First-principles data

| Compound | System | Method | Remark | Result |
|---|---|---|---|---|
| 3C-SiC | Ag atom occupying a Si lattice site | DD-RSH-CAM | less sure for a partly filled d or f shell; a charge may not be stable | transition level above valence band (-1/-2) 2.27 eV; transition level below conduction band (-1/-2) 0.17 eV |
| baddeleyite-type HfO2 | Y atom occupying a Hf lattice site, μ_tot(q = +1) = 2 μB, μ_tot(q = 0) = 1 μB | HISS | the same atoms are lower as another defect; the host itself traps this carrier about as well; this method missed its lab check | transition level above valence band (+1/0) 0.77 eV; transition level below conduction band (+1/0) 5.81 eV |
| β-Si3N4 | Re atom occupying a Si lattice site, μ_tot(q = +2) = 1 μB, μ_tot(q = +1) = 2 μB | r2SCAN | this method missed its lab check | transition level above valence band (+2/+1) 0.34 eV; transition level below conduction band (+2/+1) 4.64 eV |
| polar orthorhombic ZrO2 | C atom occupying a Zr lattice site | HSE06 | the carriers may be the host's own; a charge may not be stable; the host's gap may be too narrow | transition level above valence band (+4/+2) 0.82 eV; transition level below conduction band (+4/+2) 4.71 eV; transition level above valence band (+2/0) 1.00 eV; transition level below conduction band (+2/0) 4.53 eV |